[DFT (PBEsol)] GePtZr (F-43m): formation energy = -1.03 eV per atom
[hybrid DFT (HSE06)] Al2MgO6Ti (R3): formation energy = -3.08 eV per atom
[r²SCAN+rVV10] AlGe5Ni4Rh2 (I4/mmm): formation energy = -0.20 eV per atom
[DFT (LDA)] HgSnTe4Zn2 (I-4): formation energy = -0.17 eV per atom
[SevenNet-0 (machine-learned potential)] Ba2Ir2Zn (R-3m) (remark: doubtful: it relaxed to a cell whose proportions differ from the given one's by over 8%): formation energy = -0.33 eV per atom
[vdW-DF3-opt2] YGa2Si2 (C2/m) (remark: doubtful: it includes the strain energy of another functional's geometry): formation energy = -0.22 eV per atom
[rSCAN] ZrNbN2 (Pmmn) (remark: doubtful: it includes the strain energy of another functional's geometry): formation energy = -1.53 eV per atom
[hybrid DFT (HSE06)] Ga2TaAsO8 (Cmmm): formation energy = -1.96 eV per atom
[SCAN+rVV10] PdRuSi2 (Fm-3m): formation energy = -0.31 eV per atom
[DFT (PBEsol)] ORa3S5Sr3 (Cm): formation energy = -2.09 eV per atom
[RPA@r²SCAN] Cu8SiSn (P4/m): formation energy = -0.03 eV per atom
[rVV10] NSbTe (P21/c): formation energy = 0.05 eV per atom
[PET-OMat-S (machine-learned potential)] Cu6InMg2Sc3 (Immm): formation energy = -0.25 eV per atom
[DFT (r2SCAN)] chalcopyrite As2GeMg: formation energy = -0.36 eV per atom
[DFT (r2SCAN)] GeHf4Ni (I422): formation energy = -0.47 eV per atom
[DFT (PBEsol)] AlF6Sr (Fm-3m): formation energy = -3.17 eV per atom
[PET-OMat-S (machine-learned potential)] RuZn2Zr (P4/mmm): formation energy = -0.25 eV per atom
[MACE-MPA-0 (machine-learned potential)] AlGaLi2O4 (I-4): formation energy = -2.50 eV per atom
[PET-OMat-S (machine-learned potential)] B2 VRu (Pm-3m): formation energy = -0.22 eV per atom
[OFR2] Cu3In4 (Cmmm) (remark: doubtful: it includes the strain energy of another functional's geometry): formation energy = 0.06 eV per atom
[SevenNet-l3i5+D3(BJ) (machine-learned potential)] As2In4NSb (I-4): formation energy = 0.01 eV per atom
[DFT (LDA)] BiLaO2Se (P21/m) (remark: doubtful: it includes the strain energy of another functional's geometry): formation energy = -2.23 eV per atom
[DFT (LDA)] TiZn (Cmmm) (remark: doubtful: it includes the strain energy of another functional's geometry): formation energy = -0.22 eV per atom
[DFT (LDA)] Cd2Rh (P4/mmm): formation energy = -0.10 eV per atom